Simulation summary

Crystal, Space group, System, Theory, Remark, Kinetic barrier to dissociation of surface-bound NH3 with the r2SCAN meta-GGA [eV], NH3 dissociation TS energy (r2SCAN) [eV], r2SCAN final-state (FS) energy of NH3 split into neighbouring adsorbates [eV]
δ-Al3FeSi2, "Pbcn, No. 60", (110) surface, r2SCAN, "on the first side of (110), N next to Al, H to Si", 0.58, -0.53, -1.16